Computed values

Formula, Case, Theory, Remark, Result
surface step CH3N(CH)CH2* + O* → CH3N(C)CH2* + OH* on the (110) face of molybdenum, -, r²SCAN+rVV10//rev-vdW-DF2, not checked against measurements, ΔE of reaction with adsorbates at infinite separation 0.76 eV
Ru(0001) with 4.0 F per nm² on its terrace, "etch step *RuO2F + *F → RuO2F2(g) (the Ru is an adatom, and takes F from the terrace), 1.01 nm² cell", r²SCAN+rVV10, not checked against measurements; a structure isn't fully relaxed, "reaction energy to the adsorbed product in its lowest form found 0.29 eV; product desorption energy, starting from its lowest-energy adsorption mode found 5.24 eV"